Calculated properties

fluorine-passivated β-Ga2O3(010) with 11.6 fluorine atoms per nm², ligand transfer F* + SiHCl(CH3)2 → Cl* + SiHF(CH3)2, which hands Cl to a top Ga atom (originally bonded to 3 F and 2 O), A = 1.37 nm² per surface cell by RPBE//r2SCAN+rVV10 (remark: not checked against measurements; the ligand ends on another atom; the surface is metastable, as it has a lower form) → energy of the separated products relative to the most strongly bound state found 0.01 eV
fluorinated MgO(111), with 13.1 F per nm², reaction Mg(CH3)* + F* + Al(CH3)3(g) → Mg(CH3)2* + AlF(CH3)2(g) at a top Mg atom (originally bonded to 3 O and 3 F), 1.22 nm² cell by r2SCAN+rVV10 (remark: not checked against measurements) → reaction energy for uptake of the ligand 1.14 eV
layered hexagonal ZnS doped with 16.7 cat% Mg, held flat, unstressed, disorder represented by a single Zn40Mg8S48 quasirandom cell by GGA-PBEsol (remark: not checked against measurements) → a-axis length 4.001 Å, unit-cell dimension along the c axis 5.610 Å
monoclinic zirconia [P2_1/c, monoclinic], Si_Zr-N_O pair, q = 0, S = 1/2, 4-fold coordinated O site with a mean Zr–O distance of 2.21 Å, approximate C1 symmetry by HSE06 (remark: this charge is never the stable one) → spin population summed over all N atoms 0.79 electrons, spin population summed over all O atoms 0.20 electrons, spin population summed over all Si atoms 0.00 electrons, spin population summed over all Zr atoms 0.01 electrons
V_O defect in the interface region of SiO2 on Si(111), 2-coordinated site (all Si) in amorphous SiO2, 2.2 Å away from interface 2 by HSE06 (remark: one site in one model; one charge is only metastable; its rebonding leaves an atom further out short of a bond; this method missed its lab check) → thermodynamic transition level ε(+2/0) relative to the Si valence band maximum -0.35 eV, Ec − E(+2/0), Si 1.47 eV, +2/0 trap level above the valence band edge of amorphous SiO2 3.27 eV, Ec − E(+2/0), amorphous SiO2 4.20 eV
4H-SiC(0001), with one H on each top Si atom, etch step (*C)3Si• + HCl(g) → (*C)3SiCl + H(g) (the dangling bond taking Cl from HCl), 0.98 nm² cell by rev-vdW-DF2//r2SCAN+rVV10 (remark: r2SCAN+rVV10 missed its lab check on barriers; on the hexagonally stacked one of this polytype's two terraces; semilocal DFT tends to lower or remove radicals' barriers) → Ea (from the adsorbed state) 0.31 eV, relative TS energy (separated reactants = 0) 0.17 eV, reverse activation barrier with respect to the adsorbed final state 0.33 eV, max(E_later − E_earlier) over all pairs of states on the reaction pathway, desorption included 0.31 eV
near-interfacial V_O in an amorphous La2O3/SiO2 bilayer, both layers amorphous, a-SiO2 side, 0.1 Å from interface 2, local coordination 2 La + 1 Si, Fermi level at the valence band maximum of a-La2O3, O2 molecule reference by r²SCAN (remark: one site in one model; not converged with the cell's size; not checked against measurements) → ΔHf (q = +1) 3.44 eV, ΔHf (q = 0) 5.43 eV
TiN (titanium nitride) [Fm-3m, cubic], (112) facet, unreconstructed, vicinal to Ti-terminated (111), lowest-energy step-edge termination (PBEsol, midway chemical potentials), least-coordinated atom N with 3 neighbours, 1.3 excess N atoms per period relative to bulk and terraces by r2SCAN+rVV10 on rescaled PBEsol geometries (remark: not checked against measurements; a single point with large forces left, so relaxing it would change the energy; run without spin, though a magnetic state lies lower) → surface formation energy (chemical potentials midway between the pure elements' limits) 3.31 J/m²